Task: estimate the r2SCAN+rVV10 result for monoclinic Ga5Te6Cl3 in Pm.
Answer: net magnetic moment μ 0.00 μ_B/atom

Task: estimate the r2SCAN+rVV10 result for rhombohedral Sn3AgSbTe5 in R3m.
Answer: net magnetic moment μ 0.00 μ_B/atom

Task: estimate the r2SCAN+rVV10 result for hexagonal Nb2PN in P6_3/mmc.
Answer: cell volume per atom 13.4 Å³/atom

Q: What does r2SCAN+rVV10 give for AgPt2Se3 in P-3m1?
A: The cell volume per atom is 20.3 Å³/atom.

Task: estimate the GGA-PBE result for Mg2RhIr in Imm2.
Answer: theoretical density 9.14 g cm⁻³, formation energy ΔE_cp relative to the most competing phases 112 meV atom⁻¹, cohesion energy 4.29 eV/atom and N(E_F) 0.47 per eV per atom

Task: estimate the r2SCAN+rVV10 result for K2NbMo5S6 in Pm.
Answer: cell volume per atom 20.9 Å³/atom

Task: estimate the r²SCAN result for cubic Ru7Ca4Sb6 in Im-3m.
Answer: net magnetic moment μ 0.00 μ_B/atom

Task: estimate the r²SCAN result for orthorhombic Ir2NaB2 in Fddd.
Answer: total solar absorptance of a smooth, flat surface 53 %, LSPR quality factor −ε′/ε″ (λ = 633 nm) 0.00, reflectance R at λ = 633 nm 44 %, light transmittance τ_v of a layer of thickness 10 nm under daylight illumination 28 %, ΔR between polarizations at 633 nm 16 points and mean interband contribution to Im ε between 800 and 2500 nm 13.6

Q: What does r²SCAN give for BaOI in R-3m?
A: The formation energy per atom is -2.13 eV/atom.

Q: What does GGA-PBEsol give for Rh2H in P-4m2?
A: The net magnetic moment μ is 0.00 μ_B/atom.

Task: estimate the r2SCAN+rVV10 result for KB2F7 in Cm.
Answer: formation energy per atom -3.15 eV/atom

Task: estimate the r²SCAN result for YBiF6 in Amm2.
Answer: ion-clamped dielectric constant 3.01, frequency of the lowest-lying optic mode at the zone centre 67 1/cm, ω_max(Γ) with LO–TO splitting 466 1/cm and mean infrared-active phonon frequency 106 1/cm

Task: estimate the r2SCAN+rVV10 result for rhombohedral Bi2AgK5 in R-3m.
Answer: net magnetic moment μ 0.00 μ_B/atom

Task: estimate the GGA-PBEsol result for orthorhombic AuRa in Cmcm (wavelength: 633, thickness: 10).
Answer: minimum plasma energy over polarizations 3.60 eV, plasma frequency anisotropy ω_p,mid/ω_p,max along the principal axes 0.83, reflectance R at λ = 633 nm 50 %, LSPR quality factor −ε′/ε″ (λ = 633 nm) 0.24, perceptual lightness L* 74 and a* -1

Q: What does Slack's formula on r2SCAN+rVV10's elastic constants give for monoclinic LiSi2P5 in C2/m?
A: The phonon thermal conductivity at T = 300 K (Slack model) is 2.4 W/(m·K).

Q: What does HSE06, of the electrons alone, at long wavelengths give for cubic InBF4 in F-43m?
A: The refractive index anisotropy (Δn) is 0.000 and the refraction index is 1.470.

Q: What does r²SCAN give for tetragonal UCs4O5 in I4/m?
A: The theoretical density is 5.41 g cm⁻³, the formation energy ΔE_cp relative to the most competing phases is -25 meV atom⁻¹ and the cohesion energy is 4.65 eV/atom.

Q: What does r²SCAN give for trigonal Ta2CSe2 in P-3m1?
A: The theoretical density is 9.86 g cm⁻³, the formation energy ΔE_cp relative to the most competing phases is -65 meV atom⁻¹, the cohesion energy is 6.62 eV/atom and the N(E_F) is 0.17 per eV per atom.

Task: estimate the G0W0 with spin-orbit coupling result for triclinic LiSb3O4Br2 in P1.
Answer: calculated electronic band gap 3.84 eV

Q: What does vdW-DF-cx give for rhombohedral As2Te2S in R-3m?
A: The cell volume per atom is 24.9 Å³/atom.

Task: estimate the a learned potential, at 300 K with vibrations, on a structure that the potential relaxed and DFT didn't result for hexagonal SnZnDy in P6_3/mmc.
Answer: vibrationally corrected equilibrium volume at 300 K (machine learning interatomic potential) 22.95 Å³/atom

Q: What does r2SCANh give for tetragonal ZnMnCa2Sb2F2 in P-4m2?
A: The energy gap at the r²SCANh level is 1.39 eV and the difference between the direct and fundamental band gaps (r2SCANh) is 0.59 eV.

Q: What does r2SCAN, of the electrons alone, at long wavelengths give for orthorhombic BiSrLi in Pnma?
A: The refractive index anisotropy (Δn) is 0.066 and the refraction index is 3.153.

Task: estimate the r²SCAN result for monoclinic SnGa8In in P2/m.
Answer: calculated electronic band gap 0.00 eV